PbGeSi4N8 [I-4] / PET-OMat-S (machine-learned potential) / shear modulus (Hill average): 110.0 GPa / Young's modulus (Hill average): 279.6 GPa / elastic constant C11: 315.3 GPa / elastic constant C12: 136.9 GPa / elastic constant C13: 159.9 GPa / elastic constant C33: 284.7 GPa
intermetallic MnPdCoNi5 [Pmm2] / GGA-PBEsol / volume: 11.2 Å³/atom
w-boron nitride / rev-vdW-DF2 / density: 3.463 g/cm³ / mean distance to the nearest neighbour: 1.565 Å / lattice constant a: 2.551 Å / lattice constant c: 4.221 Å / shortest distance from B to another atom: 1.565 Å [observed: density = 3.48 g/cm³ (wurtzite, 300 K), a = 2.55 Å (wurtzite, 300 K)]
ZrLa4Si2O12 [R-3] / SevenNet-l3i5+D3(BJ) (machine-learned potential) / volume: 11.8 Å³/atom
GaBi2SbTe6, 2D form, using the Bi2InSbTe6 cell parameters / HSE03 / calculated smallest direct gap: 1.072 eV
MgPbSeTe [P3m1], P = 1.5 GPa / GGA-PBEsol / volume: 32.7 Å³/atom
intermetallic Y4AgHg2In [R-3m], under +3.38% shear between [0001] and [11-20] / optB88-vdW / density of states within about 0.2 eV of the Fermi level: 1.075 states/eV per atom
HfGe2 [Fddd] / GGA-PBE / density of states within about 0.2 eV of the Fermi level: 0.341 states/eV per atom
intermetallic RuIrCu6Al8 [Cmmm], uniaxially strained by +0.5% along [100] / GGA-PBE / volume: 13.5 Å³/atom
W2HfSi6 (tungsten hafnium silicide) [C2/m] / PET-OMat-S (machine-learned potential) / volume: 14.5 Å³/atom
WMo [Cmme], +3% biaxial strain in the (100) plane, other dimensions held / EAM (force field) / energy relative to the unstrained cell: 55.30 meV/atom / mean in-plane stress, positive in tension: 17.24 GPa
Rb4GaVF12 (rubidium gallium vanadium fluoride) [P-3m1], uniaxially strained by -1.5% along [0001] / HSE / calculated band gap: 2.75 eV